Relaxed structures from a DFT study of Ta(CH3)3Cl2 adsorbed on Al-terminated Al3Ta(110) precovered with 7.2 CH3 per nm²

They can include metastable forms and reference structures, such as a clean host or a free molecule. Learned potentials proposed many of the starting structures, and made any amorphous part.

A slab (Al66C13Cl2H39Ta19), relaxed in rev-vdW-DF2 with the first 48 atoms held:
139
Lattice="10.8783 0 0 -2.7196 12.8247 0 0 0 30" pbc="T T F"
Al 1.36 2.138 6
Al 4.079 2.138 6
Al 6.799 2.138 6
Al 9.518 2.138 6
Al -1.36 6.412 6
Al 1.36 6.412 6
Al 4.079 6.412 6
Al 6.799 6.412 6
Al -1.36 10.687 6
Al 1.36 10.687 6
Al 4.079 10.687 6
Al 6.799 10.687 6
Al 0 0 7.36
Ta 2.72 0 7.36
Al 5.439 0 7.36
Ta 8.159 0 7.36
Ta 0 4.275 7.36
Al 2.72 4.275 7.36
Ta 5.439 4.275 7.36
Al 8.159 4.275 7.36
Al 0 8.55 7.36
Ta 2.72 8.55 7.36
Al 5.439 8.55 7.36
Ta 8.159 8.55 7.36
Al 1.36 2.138 8.72
Al 4.079 2.138 8.72
Al 6.799 2.138 8.72
Al 9.518 2.138 8.72
Al -1.36 6.412 8.72
Al 1.36 6.412 8.72
Al 4.079 6.412 8.72
Al 6.799 6.412 8.72
Al -1.36 10.687 8.72
Al 1.36 10.687 8.72
Al 4.079 10.687 8.72
Al 6.799 10.687 8.72
Ta 0 0 10.079
Al 2.72 0 10.079
Ta 5.439 0 10.079
Al 8.159 0 10.079
Al 0 4.275 10.079
Ta 2.72 4.275 10.079
Al 5.439 4.275 10.079
Ta 8.159 4.275 10.079
Ta 0 8.55 10.079
Al 2.72 8.55 10.079
Ta 5.439 8.55 10.079
Al 8.159 8.55 10.079
Al 1.351 10.676 11.333
Al 1.382 2.136 11.39
Al 4.078 2.156 11.397
Al 1.34 6.42 11.448
Al 4.098 6.437 11.449
Al 6.805 6.443 11.4
Al 6.803 2.136 11.475
Al 9.544 2.114 11.466
Al 9.501 6.381 11.491
Al -1.366 10.655 11.462
Al 4.061 10.704 11.477
Al 6.795 10.685 11.469
Ta 8.159 0.011 12.713
Ta 0.058 4.224 12.696
Ta 5.453 4.296 12.702
Ta 2.689 8.55 12.708
Ta 0.024 12.791 12.718
Ta 8.128 8.532 12.843
Al 2.75 4.404 12.947
Al 5.378 8.664 12.943
Al 0.032 -0.001 12.966
Al 8.194 4.114 12.972
Al -0.031 8.452 12.995
Al 5.459 0.042 13.058
Al 1.381 10.662 13.892
Al 4.066 2.213 14.046
Al 6.816 6.304 13.996
Al 1.464 2.197 14.053
Al -1.303 10.651 14.248
Al 9.587 2.048 14.304
Al 6.781 2.108 14.327
Al -1.253 6.068 14.289
Al 1.396 6.446 14.252
Al 4.121 6.379 14.279
Al 4.031 10.725 14.31
Al 6.766 10.908 14.268
H 7.905 8.649 15.068
C 7.184 7.806 15.308
H 6.255 8.29 15.633
C 2.785 2.442 15.801
H 2.798 3.48 16.166
C 9.22 5.616 16.207
C 1.192 6.997 16.191
H 7.665 7.324 16.169
C -0.74 10.383 16.168
C 9.972 1.797 16.264
H 1.932 1.918 16.281
H 3.633 1.895 16.267
C 6.638 2.322 16.327
H 8.251 5.108 16.343
C 4.36 6.3 16.281
H 0.29 9.997 16.273
C 3.768 10.569 16.302
C 6.997 11.111 16.259
H -0.035 1.141 16.423
H 0.264 7.562 16.358
H 2.034 7.66 16.435
H -0.868 4.893 16.466
H 5.326 5.84 16.543
H 7.9 11.686 16.504
H 5.721 2.862 16.61
H 2.759 10.205 16.559
H 6.139 11.698 16.615
H 7.486 2.902 16.721
H 3.569 5.677 16.728
H -1.404 9.665 16.677
H 4.488 9.853 16.731
H -0.789 11.342 16.708
H 6.637 1.342 16.832
H 9.129 1.304 16.768
H 10.173 2.753 16.773
H 4.304 7.292 16.757
H 7.031 10.167 16.822
H 3.919 11.539 16.798
H 1.2 6.141 16.884
H 9.283 6.447 16.924
H 1.228 12.51 17.436
C 1.599 12.802 18.435
H 4.266 1.077 18.512
H 2.647 12.49 18.524
Cl 1.298 0.346 19.044
H -0.116 9.421 19.092
H -1.701 10.24 19.262
C -0.709 10.112 19.715
Ta 0.346 11.962 19.972
H -0.825 9.651 20.712
Cl 2.145 10.776 20.827
H 2.966 1.294 21.617
C 2.794 0.22 21.802
H 1.75 0.104 22.139
H 0.747 12.71 22.602

A slab (Al66C13Cl2H39Ta19), relaxed in rev-vdW-DF2 with the first 48 atoms held:
139
Lattice="10.8783 0 0 -2.7196 12.8247 0 0 0 30" pbc="T T F"
Al 1.36 2.138 6
Al 4.079 2.138 6
Al 6.799 2.138 6
Al 9.518 2.138 6
Al -1.36 6.412 6
Al 1.36 6.412 6
Al 4.079 6.412 6
Al 6.799 6.412 6
Al -1.36 10.687 6
Al 1.36 10.687 6
Al 4.079 10.687 6
Al 6.799 10.687 6
Al 0 0 7.36
Ta 2.72 0 7.36
Al 5.439 0 7.36
Ta 8.159 0 7.36
Ta 0 4.275 7.36
Al 2.72 4.275 7.36
Ta 5.439 4.275 7.36
Al 8.159 4.275 7.36
Al 0 8.55 7.36
Ta 2.72 8.55 7.36
Al 5.439 8.55 7.36
Ta 8.159 8.55 7.36
Al 1.36 2.138 8.72
Al 4.079 2.138 8.72
Al 6.799 2.138 8.72
Al 9.518 2.138 8.72
Al -1.36 6.412 8.72
Al 1.36 6.412 8.72
Al 4.079 6.412 8.72
Al 6.799 6.412 8.72
Al -1.36 10.687 8.72
Al 1.36 10.687 8.72
Al 4.079 10.687 8.72
Al 6.799 10.687 8.72
Ta 0 0 10.079
Al 2.72 0 10.079
Ta 5.439 0 10.079
Al 8.159 0 10.079
Al 0 4.275 10.079
Ta 2.72 4.275 10.079
Al 5.439 4.275 10.079
Ta 8.159 4.275 10.079
Ta 0 8.55 10.079
Al 2.72 8.55 10.079
Ta 5.439 8.55 10.079
Al 8.159 8.55 10.079
Al 1.351 10.676 11.332
Al 1.381 2.136 11.388
Al 4.077 2.156 11.399
Al 1.34 6.42 11.448
Al 4.098 6.437 11.449
Al 6.805 6.443 11.4
Al 6.803 2.136 11.475
Al 9.544 2.114 11.466
Al 9.501 6.381 11.492
Al -1.366 10.655 11.462
Al 4.061 10.704 11.477
Al 6.795 10.685 11.468
Ta 8.158 0.01 12.712
Ta 0.059 4.224 12.696
Ta 5.453 4.297 12.702
Ta 2.689 8.55 12.708
Ta 0.023 12.791 12.718
Ta 8.128 8.532 12.844
Al 2.751 4.403 12.947
Al 5.378 8.664 12.943
Al 8.194 4.114 12.972
Al -0.031 8.453 12.996
Al -2.688 12.823 12.966
Al 5.458 0.043 13.056
Al 1.381 10.663 13.892
Al 1.464 2.195 14.049
Al 6.817 6.304 13.996
Al 4.066 2.215 14.051
Al 9.585 2.05 14.3
Al 6.78 2.106 14.328
Al -1.252 6.066 14.291
Al 1.396 6.447 14.252
Al 4.121 6.378 14.28
Al -1.303 10.65 14.251
Al 4.031 10.726 14.308
Al 6.767 10.908 14.269
H 7.906 8.648 15.07
C 7.184 7.806 15.31
H 6.255 8.289 15.635
C 2.799 2.436 15.803
H 2.834 3.472 16.172
C 9.219 5.611 16.207
C 1.189 6.997 16.19
H 7.665 7.322 16.17
C -0.743 10.393 16.174
C 9.964 1.797 16.259
H 1.917 1.942 16.262
H 3.615 1.857 16.286
C 6.621 2.305 16.329
H 8.251 5.102 16.341
C 4.359 6.302 16.282
H 0.288 10.013 16.286
C 3.763 10.575 16.3
C 6.994 11.113 16.261
H -0.042 1.141 16.416
H 0.262 7.563 16.356
H 2.032 7.659 16.435
H -0.869 4.889 16.466
H 5.324 5.841 16.545
H 7.894 11.693 16.505
H 5.706 2.849 16.609
H 2.758 10.201 16.555
H 6.132 11.695 16.617
H 7.471 2.875 16.734
H 3.567 5.681 16.729
H -1.406 9.675 16.684
H 4.49 9.87 16.735
H -0.8 11.355 16.708
H 6.609 1.321 16.826
H 9.121 1.301 16.761
H 10.164 2.751 16.771
H 4.305 7.295 16.756
H 7.033 10.168 16.823
H 3.901 11.55 16.791
H 1.196 6.141 16.882
H 9.28 6.441 16.926
H 1.178 12.49 17.504
C 1.565 12.717 18.513
H 4.385 0.989 18.602
H 2.558 12.261 18.617
Cl 1.298 0.592 19.009
H -0.504 9.529 19.202
H -1.993 10.527 19.201
C -1.061 10.313 19.741
Ta 0.176 12.044 20.014
H -1.309 9.921 20.744
Cl 1.804 10.699 20.972
H 2.976 1.406 21.619
C 2.67 0.364 21.814
H 1.606 0.379 22.105
H 0.544 12.795 22.649

A slab (Al66C13Cl2H39Ta19), relaxed in rev-vdW-DF2 with the first 48 atoms held:
139
Lattice="10.8783 0 0 -2.7196 12.8247 0 0 0 30" pbc="T T F"
Al 1.36 2.138 6
Al 4.079 2.138 6
Al 6.799 2.138 6
Al 9.518 2.138 6
Al -1.36 6.412 6
Al 1.36 6.412 6
Al 4.079 6.412 6
Al 6.799 6.412 6
Al -1.36 10.687 6
Al 1.36 10.687 6
Al 4.079 10.687 6
Al 6.799 10.687 6
Al 0 0 7.36
Ta 2.72 0 7.36
Al 5.439 0 7.36
Ta 8.159 0 7.36
Ta 0 4.275 7.36
Al 2.72 4.275 7.36
Ta 5.439 4.275 7.36
Al 8.159 4.275 7.36
Al 0 8.55 7.36
Ta 2.72 8.55 7.36
Al 5.439 8.55 7.36
Ta 8.159 8.55 7.36
Al 1.36 2.138 8.72
Al 4.079 2.138 8.72
Al 6.799 2.138 8.72
Al 9.518 2.138 8.72
Al -1.36 6.412 8.72
Al 1.36 6.412 8.72
Al 4.079 6.412 8.72
Al 6.799 6.412 8.72
Al -1.36 10.687 8.72
Al 1.36 10.687 8.72
Al 4.079 10.687 8.72
Al 6.799 10.687 8.72
Ta 0 0 10.079
Al 2.72 0 10.079
Ta 5.439 0 10.079
Al 8.159 0 10.079
Al 0 4.275 10.079
Ta 2.72 4.275 10.079
Al 5.439 4.275 10.079
Ta 8.159 4.275 10.079
Ta 0 8.55 10.079
Al 2.72 8.55 10.079
Ta 5.439 8.55 10.079
Al 8.159 8.55 10.079
Al 1.35 10.677 11.333
Al 1.382 2.135 11.386
Al 4.077 2.156 11.399
Al 1.339 6.421 11.447
Al 4.099 6.437 11.448
Al 6.805 6.443 11.401
Al 6.803 2.136 11.475
Al 9.545 2.113 11.465
Al 9.501 6.38 11.493
Al -1.366 10.655 11.467
Al 4.061 10.703 11.476
Al 6.795 10.685 11.464
Ta 8.159 0.011 12.712
Ta 0.059 4.222 12.695
Ta 5.455 4.296 12.701
Ta 2.688 8.549 12.709
Ta 0.024 12.791 12.721
Ta 8.127 8.532 12.845
Al 2.751 4.407 12.942
Al 5.377 8.659 12.943
Al 8.196 4.111 12.973
Al -0.032 8.454 13
Al -2.688 12.817 12.969
Al 5.46 0.042 13.056
Al 1.378 10.663 13.893
Al 1.468 2.197 14.042
Al 4.072 2.218 14.047
Al 6.818 6.303 13.996
Al 1.396 6.441 14.249
Al 9.593 2.047 14.304
Al 6.785 2.104 14.33
Al -1.25 6.062 14.292
Al 4.123 6.373 14.281
Al -1.302 10.645 14.27
Al 4.028 10.724 14.305
Al 6.762 10.889 14.251
H 7.909 8.645 15.074
C 7.189 7.801 15.311
H 6.259 8.283 15.638
C 2.796 2.498 15.781
H 2.809 3.547 16.114
C 9.218 5.6 16.206
C 1.188 6.991 16.187
H 7.67 7.315 16.17
C -0.791 10.395 16.209
C 6.952 11.11 16.242
C 10.011 1.784 16.262
H 1.926 2.005 16.264
H 3.627 1.962 16.286
C 6.658 2.287 16.335
H 8.247 5.096 16.337
C 4.361 6.306 16.283
H 0.239 10.021 16.341
C 3.734 10.576 16.294
H -0.003 1.11 16.388
H 0.263 7.561 16.354
H 2.032 7.65 16.434
H -0.874 4.872 16.461
H 5.325 5.843 16.547
H 2.733 10.183 16.533
H 7.857 11.682 16.485
H 5.731 2.8 16.64
H 6.094 11.708 16.58
H 7.496 2.878 16.732
H 3.568 5.691 16.737
H -1.46 9.682 16.718
H 4.468 9.885 16.74
H -0.852 11.361 16.735
H 6.685 1.296 16.819
H 9.169 1.301 16.779
H 10.241 2.732 16.773
H 4.312 7.302 16.75
H 6.976 10.175 16.819
H 3.846 11.555 16.787
H 1.191 6.134 16.878
H 9.285 6.426 16.929
H 0.924 12.753 17.373
C 1.391 12.756 18.376
H 4.745 0.829 18.454
H 2.026 11.862 18.452
H 0.088 0.288 18.698
H -2.392 11.381 19.094
Cl 2.213 2.223 19.385
C -2.209 12.411 19.431
Ta -0.145 12.798 19.88
Cl 0.172 10.545 20.326
H 8.13 12.56 20.388
C 3.118 0.437 21.902
H 4.181 0.165 22.033
H 2.992 1.499 22.15
H -0.189 12.654 22.608

A slab (Al66C13Cl2H39Ta19), relaxed in rev-vdW-DF2 with the first 48 atoms held:
139
Lattice="10.8783 0 0 -2.7196 12.8247 0 0 0 30" pbc="T T F"
Al 1.36 2.138 6
Al 4.079 2.138 6
Al 6.799 2.138 6
Al 9.518 2.138 6
Al -1.36 6.412 6
Al 1.36 6.412 6
Al 4.079 6.412 6
Al 6.799 6.412 6
Al -1.36 10.687 6
Al 1.36 10.687 6
Al 4.079 10.687 6
Al 6.799 10.687 6
Al 0 0 7.36
Ta 2.72 0 7.36
Al 5.439 0 7.36
Ta 8.159 0 7.36
Ta 0 4.275 7.36
Al 2.72 4.275 7.36
Ta 5.439 4.275 7.36
Al 8.159 4.275 7.36
Al 0 8.55 7.36
Ta 2.72 8.55 7.36
Al 5.439 8.55 7.36
Ta 8.159 8.55 7.36
Al 1.36 2.138 8.72
Al 4.079 2.138 8.72
Al 6.799 2.138 8.72
Al 9.518 2.138 8.72
Al -1.36 6.412 8.72
Al 1.36 6.412 8.72
Al 4.079 6.412 8.72
Al 6.799 6.412 8.72
Al -1.36 10.687 8.72
Al 1.36 10.687 8.72
Al 4.079 10.687 8.72
Al 6.799 10.687 8.72
Ta 0 0 10.079
Al 2.72 0 10.079
Ta 5.439 0 10.079
Al 8.159 0 10.079
Al 0 4.275 10.079
Ta 2.72 4.275 10.079
Al 5.439 4.275 10.079
Ta 8.159 4.275 10.079
Ta 0 8.55 10.079
Al 2.72 8.55 10.079
Ta 5.439 8.55 10.079
Al 8.159 8.55 10.079
Al 1.35 10.676 11.332
Al 1.381 2.136 11.385
Al 4.077 2.156 11.401
Al 1.34 6.42 11.448
Al 4.099 6.438 11.449
Al 6.806 6.443 11.4
Al 6.803 2.137 11.475
Al 9.544 2.114 11.466
Al 9.501 6.38 11.492
Al -1.366 10.655 11.462
Al 4.061 10.704 11.477
Al 6.795 10.685 11.467
Ta 8.158 0.012 12.712
Ta 0.06 4.222 12.697
Ta 5.454 4.297 12.702
Ta 2.689 8.551 12.709
Ta 0.022 12.791 12.718
Ta 8.127 8.531 12.843
Al 2.752 4.403 12.947
Al 5.377 8.665 12.945
Al 8.196 4.112 12.973
Al -0.031 8.451 12.995
Al -2.689 12.821 12.966
Al 5.458 0.045 13.054
Al 1.381 10.664 13.891
Al 1.465 2.193 14.04
Al 6.818 6.304 13.996
Al 4.068 2.215 14.055
Al 9.589 2.045 14.308
Al 6.784 2.104 14.328
Al -1.251 6.066 14.29
Al 1.397 6.445 14.252
Al 4.122 6.378 14.28
Al -1.309 10.646 14.251
Al 4.031 10.731 14.309
Al 6.763 10.903 14.263
H 7.91 8.647 15.073
C 7.184 7.807 15.309
H 6.256 8.292 15.633
C 2.811 2.442 15.804
H 1.907 1.968 16.241
H 2.855 3.479 16.169
C 9.217 5.611 16.206
C 1.194 6.986 16.193
H 7.661 7.321 16.17
H 0.263 9.915 16.242
C -0.731 10.39 16.169
C 9.972 1.8 16.272
H 3.607 1.851 16.305
C 6.628 2.316 16.328
H 8.25 5.099 16.338
C 4.363 6.309 16.282
C 3.744 10.603 16.301
C 6.992 11.119 16.253
H -0.029 1.152 16.433
H 0.262 7.541 16.368
H 2.031 7.654 16.44
H -0.869 4.892 16.466
H 5.33 5.852 16.547
H 2.744 10.213 16.548
H 7.9 11.691 16.486
H 5.717 2.871 16.605
H 6.138 11.715 16.604
H 7.482 2.88 16.731
H 3.574 5.687 16.732
H -1.434 9.753 16.733
H -0.662 11.367 16.673
H 6.604 1.336 16.831
H 9.132 1.302 16.776
H 10.164 2.76 16.777
H 4.306 7.303 16.752
H 4.48 9.917 16.753
H 7.023 10.182 16.828
H 3.857 11.588 16.781
H 1.212 6.126 16.88
H 9.275 6.441 16.926
H 1.293 12.547 17.592
H -1.587 12.613 18.3
C 4.275 0.056 18.609
H 4.201 1.157 18.648
H 0.707 9.838 18.588
H 1.906 1.327 18.794
H 2.609 12.606 18.792
C 1.529 0.359 19.157
H 2.302 10.348 19.215
C 1.242 10.211 19.478
H 0.686 0.538 19.844
Ta 0.326 12.03 20.182
H 1.159 9.445 20.266
Cl -1.464 10.656 20.793
Cl 4.001 0.175 22.004

A slab (Al66C13Cl2H39Ta19), relaxed in rev-vdW-DF2 with the first 48 atoms held:
139
Lattice="10.8783 0 0 -2.7196 12.8247 0 0 0 30" pbc="T T F"
Al 1.36 2.138 6
Al 4.079 2.138 6
Al 6.799 2.138 6
Al 9.518 2.138 6
Al -1.36 6.412 6
Al 1.36 6.412 6
Al 4.079 6.412 6
Al 6.799 6.412 6
Al -1.36 10.687 6
Al 1.36 10.687 6
Al 4.079 10.687 6
Al 6.799 10.687 6
Al 0 0 7.36
Ta 2.72 0 7.36
Al 5.439 0 7.36
Ta 8.159 0 7.36
Ta 0 4.275 7.36
Al 2.72 4.275 7.36
Ta 5.439 4.275 7.36
Al 8.159 4.275 7.36
Al 0 8.55 7.36
Ta 2.72 8.55 7.36
Al 5.439 8.55 7.36
Ta 8.159 8.55 7.36
Al 1.36 2.138 8.72
Al 4.079 2.138 8.72
Al 6.799 2.138 8.72
Al 9.518 2.138 8.72
Al -1.36 6.412 8.72
Al 1.36 6.412 8.72
Al 4.079 6.412 8.72
Al 6.799 6.412 8.72
Al -1.36 10.687 8.72
Al 1.36 10.687 8.72
Al 4.079 10.687 8.72
Al 6.799 10.687 8.72
Ta 0 0 10.079
Al 2.72 0 10.079
Ta 5.439 0 10.079
Al 8.159 0 10.079
Al 0 4.275 10.079
Ta 2.72 4.275 10.079
Al 5.439 4.275 10.079
Ta 8.159 4.275 10.079
Ta 0 8.55 10.079
Al 2.72 8.55 10.079
Ta 5.439 8.55 10.079
Al 8.159 8.55 10.079
Al 4.088 6.421 11.346
Al 1.346 10.681 11.331
Al 1.362 2.155 11.395
Al 6.803 6.441 11.43
Al 6.795 10.682 11.449
Al 4.079 2.143 11.453
Al 9.536 2.118 11.476
Al 6.814 2.153 11.457
Al 1.355 6.405 11.463
Al 9.51 6.379 11.473
Al -1.362 10.646 11.475
Al 4.054 10.71 11.458
Ta 5.446 4.306 12.727
Ta 2.714 8.558 12.707
Ta 0 12.795 12.713
Ta 5.416 12.82 12.677
Ta 0.061 4.241 12.829
Al 2.772 4.297 12.896
Ta 8.13 8.525 12.869
Al 8.15 12.737 12.922
Al 5.445 0.067 13.005
Al 8.198 4.171 12.997
Al -0.023 8.497 12.989
Al 5.397 8.735 12.954
Al 4.092 6.437 13.932
Al 1.367 10.697 13.894
Al 1.39 2.01 13.999
Al 6.757 6.316 14.051
Al 9.446 1.847 14.273
Al 4.077 2.066 14.271
Al 6.778 2.139 14.261
Al -1.29 6.244 14.262
Al 1.445 6.571 14.265
Al -1.316 10.647 14.298
Al 4.015 10.796 14.283
Al 6.734 10.886 14.287
H 0.411 4.351 15.067
H 7.828 8.638 15.15
C 1.148 3.527 15.308
C 7.093 7.807 15.37
H 2.091 4.022 15.573
H 6.148 8.295 15.645
C 9.851 1.558 16.222
C 6.905 2.619 16.218
H 0.711 3.068 16.203
C 9.289 5.836 16.22
C -0.815 10.401 16.237
C 3.542 10.86 16.247
C 3.793 1.869 16.261
C 1.412 6.891 16.255
H 7.527 7.319 16.252
H 0.19 9.954 16.337
C 6.89 11.013 16.295
H -0.068 1.05 16.412
H 7.818 3.186 16.441
H 8.311 5.362 16.398
H 2.807 1.429 16.477
H 6.046 3.261 16.454
H -0.822 5.115 16.54
H 2.361 7.392 16.504
H 0.594 7.582 16.51
H 2.482 10.651 16.467
H 9.054 0.888 16.572
H 7.757 11.621 16.583
H 4.554 1.174 16.651
H 5.995 11.526 16.671
H 3.779 11.852 16.664
H 9.812 2.471 16.834
H 3.881 2.822 16.803
H -1.516 9.739 16.77
H 6.97 10.046 16.808
H 4.131 10.105 16.793
H -0.788 11.374 16.756
H 6.883 1.732 16.87
H 1.314 5.989 16.875
H 9.374 6.717 16.875
Cl 4.706 5.657 17.018
H 5.53 8.356 18.23
H 3.759 8.299 18.425
H 6.603 4.012 18.802
H 7.426 5.589 18.772
H 3.113 3.889 18.944
C 4.719 8.083 18.927
H 2.19 5.415 18.982
C 6.694 4.976 19.331
Ta 4.809 5.983 19.358
C 2.996 4.846 19.48
H 4.797 8.711 19.825
H 7.087 4.796 20.341
H 2.695 4.641 20.516
Cl 4.869 6.359 21.633

A slab (Al66C10H30Ta18), relaxed in rev-vdW-DF2 with the first 48 atoms held:
124
Lattice="10.8783 0 0 -2.7196 12.8247 0 0 0 30" pbc="T T F"
Al 1.36 2.138 6
Al 4.079 2.138 6
Al 6.799 2.138 6
Al 9.518 2.138 6
Al -1.36 6.412 6
Al 1.36 6.412 6
Al 4.079 6.412 6
Al 6.799 6.412 6
Al -1.36 10.687 6
Al 1.36 10.687 6
Al 4.079 10.687 6
Al 6.799 10.687 6
Al 0 0 7.36
Ta 2.72 0 7.36
Al 5.439 0 7.36
Ta 8.159 0 7.36
Ta 0 4.275 7.36
Al 2.72 4.275 7.36
Ta 5.439 4.275 7.36
Al 8.159 4.275 7.36
Al 0 8.55 7.36
Ta 2.72 8.55 7.36
Al 5.439 8.55 7.36
Ta 8.159 8.55 7.36
Al 1.36 2.138 8.72
Al 4.079 2.138 8.72
Al 6.799 2.138 8.72
Al 9.518 2.138 8.72
Al -1.36 6.412 8.72
Al 1.36 6.412 8.72
Al 4.079 6.412 8.72
Al 6.799 6.412 8.72
Al -1.36 10.687 8.72
Al 1.36 10.687 8.72
Al 4.079 10.687 8.72
Al 6.799 10.687 8.72
Ta 0 0 10.079
Al 2.72 0 10.079
Ta 5.439 0 10.079
Al 8.159 0 10.079
Al 0 4.275 10.079
Ta 2.72 4.275 10.079
Al 5.439 4.275 10.079
Ta 8.159 4.275 10.079
Ta 0 8.55 10.079
Al 2.72 8.55 10.079
Ta 5.439 8.55 10.079
Al 8.159 8.55 10.079
Al 1.351 10.677 11.331
Al 1.379 2.134 11.377
Al 4.077 2.157 11.406
Al 1.342 6.42 11.448
Al 4.101 6.438 11.45
Al 6.807 6.444 11.4
Al 6.806 2.137 11.472
Al 9.546 2.112 11.467
Al 9.502 6.38 11.493
Al -1.365 10.654 11.467
Al 4.061 10.705 11.476
Al 6.795 10.684 11.466
Ta 8.16 0.011 12.71
Ta 0.064 4.22 12.698
Ta 5.459 4.297 12.701
Ta 2.69 8.553 12.71
Ta 0.022 12.791 12.716
Ta 8.129 8.533 12.846
Al 2.756 4.398 12.949
Al 5.379 8.666 12.948
Al 5.457 0.049 13.045
Al 8.2 4.109 12.976
Al -0.031 8.454 13
Al -2.689 12.815 12.965
Al 1.379 10.666 13.89
Al 1.468 2.185 14.025
Al 6.823 6.303 13.994
Al 4.072 2.219 14.068
Al 1.401 6.445 14.247
Al 9.594 2.041 14.309
Al 6.789 2.1 14.325
Al -1.246 6.063 14.292
Al 4.127 6.372 14.278
Al -1.303 10.651 14.268
Al 4.029 10.741 14.307
Al 6.764 10.898 14.262
H 7.911 8.645 15.079
C 7.186 7.803 15.309
H 6.256 8.286 15.633
C 2.861 2.412 15.823
H 1.875 2.057 16.192
H 2.993 3.433 16.212
C 9.225 5.611 16.209
C 1.201 6.987 16.186
H 7.66 7.312 16.169
C -0.747 10.418 16.198
C 9.984 1.796 16.273
C 6.622 2.288 16.327
H 8.259 5.098 16.342
C 4.369 6.304 16.279
H 0.259 9.974 16.297
C 3.698 10.646 16.294
C 6.959 11.11 16.255
H -0.028 1.132 16.429
H 3.546 1.721 16.354
H 0.273 7.549 16.362
H 2.043 7.651 16.432
H -0.86 4.893 16.47
H 5.333 5.84 16.543
H 2.688 10.276 16.534
H 7.872 11.663 16.511
H 5.701 2.82 16.611
H 6.108 11.719 16.59
H 7.464 2.865 16.738
H 3.575 5.689 16.731
H 4.32 7.299 16.749
H -1.442 9.757 16.74
H -0.721 11.394 16.711
H 6.621 1.301 16.818
H 9.137 1.315 16.782
H 10.193 2.755 16.772
H 4.414 9.953 16.766
H 6.961 10.17 16.825
H 3.821 11.633 16.767
H 1.216 6.127 16.873
H 9.283 6.444 16.924
